Calculations on interstitial N in β-Si3N4 (space group P63/m) (net spin 1 μB at charge 0 and 0 μB at charge -1, in a metastable form at charge -1) with HSE06 (remark: such barriers missed their lab check, and real ones can be far lower) yield a classical barrier to electron trapping by the defect in charge state 0, from configuration-coordinate curves of 1.17 eV, a Marcus barrier for electron capture in charge state 0 of 0.96 eV and a ΔE_b for h⁺ capture (Marcus), initial charge state -1 of 0.89 eV.
With DD-r2SCAN, we obtain for a Na atom occupying a Hf lattice site (NaHf) in monoclinic HfO2 (space group P21/c) (total spin moment of 1 μB in the 0 charge state and 0 μB in the -1 charge state, with a metastable structure in the 0 charge state) (remark: such barriers missed their lab check, and real ones can be far lower) a classical barrier to electron trapping by the defect in charge state 0, from configuration-coordinate curves of 2.49 eV.